## aqueous cleavage of the Zn-O bond of Zn(OH)(H2O)2-OZn(OH)(H2O)2 (a cluster model of an oxide of In, Ga, Zn or Sn, such as IGZO or ITO) by NH2OH (by its O), explicit solvation by 3 extra H2O, etchant conc. 1 M, alternate mechanism to the lowest found, via initial addition of the new ligand to the metal
PBE0-D3(BJ)/SMD//B3LYP-D4 results
remark: this method missed its lab check; the metal has fewer neighbors than in many solids, so may react far more easily than its film; the metal may hold too few waters; ωB97M-V's barriers on metals are below measured ones; forms with a further bridge, which can be much lower, were left out
Gibbs energy barrier at 25 °C (largest rise from the reactants or any minimum reached first): 32.2 kJ/mol

## Si-Br cleavage reaction between the OH⁻ anion and halogen-etched silicon in aqueous media (cluster model: Si(SiH3)3-Br), with 6 extra water molecules treated explicitly, 1 mol L⁻¹ etchant, direct pathway involving no adduct
ωB97M-V/SMD//B3LYP-D4 results
remark: this method missed its lab check; rough, as its top isn't a saddle
Gibbs energy barrier at 25 °C (largest rise from the reactants or any minimum reached first): 29.8 kJ/mol
log10 of the Eyring rate per bond in s⁻¹ (25 °C, 1 mol/L of etchant): 7.6
log10 of the second-order Eyring rate constant per bond in L mol⁻¹ s⁻¹ (25 °C, dilute limit): 7.6

## H2O2 oxidation of the Si–H bond in Si(OSiH3)(SiH3)2-H in water in the presence of HCl (cluster model of native oxide on Si), 3 additional explicit waters, 1 M preassociated etchant, alternative (not the lowest) path, one-step oxidation
ωB97M-V/C-PCM//B3LYP-D4 results
remark: this method missed its lab check; probably too high, as this functional overestimates saddles with a long O-O bond
Gibbs energy barrier at 25 °C (largest rise from the reactants or any minimum reached first): 129.9 kJ/mol

## aqueous AlF2(H2O)-OAl(OH)2(H2O) + HF2⁻ reaction (Al–O cleavage, Al2O3 cluster model), 1 M etchant, 3 more waters treated explicitly, bond from the metal to the incoming group forms first
r2SCAN-D4/SMD//B3LYP-D4 results
remark: this method missed its lab check; the metal has fewer neighbors than in many solids, so may react far more easily than its film; the metal may hold too few waters; ωB97M-V's barriers on metals are below measured ones; forms with a further bridge, which can be much lower, were left out
Gibbs energy barrier at 25 °C (largest rise from the reactants or any minimum reached first): 35.1 kJ/mol
log10 of the Eyring rate per bond in s⁻¹ (25 °C, 1 mol/L of etchant): 6.6

## Si–H bond-breaking reaction of SiH(GeH3)2–H, a cluster model for SiGe, with NH2O⁻(aq), with 3 extra explicit water molecules and 1 M etchant, via an associative route
ωB97M-V/C-PCM//B3LYP-D4 results
remark: this method missed its lab check
Gibbs energy barrier at 25 °C (largest rise from the reactants or any minimum reached first): 75.1 kJ/mol
log10 of the Eyring rate per bond in s⁻¹ (25 °C, 1 mol/L of etchant): -0.4

## the aqueous cleavage of the Si-O bond of Si(OH)2F-OSiH3 (a cluster model of SiO2) by HF, 1 further explicit water, etchant at 1 mol/L, associative path
LC-ωPBE-D3(BJ)/SMD//B3LYP-D4 results
remark: this method missed its lab check
Gibbs energy barrier at 25 °C (largest rise from the reactants or any minimum reached first): 60.1 kJ/mol
log10 of the Eyring rate per bond in s⁻¹ (25 °C, 1 mol/L of etchant): 2.3

## aqueous cleavage of the Si-O bond of Si(OH)-O at a corner of the cube Si8O12, whose other corners bear H (a cluster model of SiO2) by acid hydrolysis with H3O⁺, with 3 extra explicit water molecules and 1 M etchant, via an associative route
ωB97M-V/C-PCM//B3LYP-D4 results
remark: this method missed its lab check; probably too high, as the hydronium must stay beside the bond
Gibbs energy barrier at 25 °C (largest rise from the reactants or any minimum reached first): 98.3 kJ/mol
log10 of the Eyring rate per bond in s⁻¹ (25 °C, 1 mol/L of etchant): -4.4

## aqueous NbO(OH)2-ONbO(OH)2 + H3PO4 reaction (Nb–O cleavage, Nb2O5 cluster model), 1 M etchant, 3 more waters treated explicitly, bond from the metal to the incoming group forms first
ωB97M-V/C-PCM//B3LYP-D4 results
remark: this method missed its lab check; the metal has fewer neighbors than in many solids, so may react far more easily than its film; the metal may hold too few waters; ωB97M-V's barriers on metals are below measured ones; forms with a further bridge, which can be much lower, were left out
Gibbs energy barrier at 25 °C (largest rise from the reactants or any minimum reached first): 31.8 kJ/mol
log10 of the Eyring rate per bond in s⁻¹ (25 °C, 1 mol/L of etchant): 7.2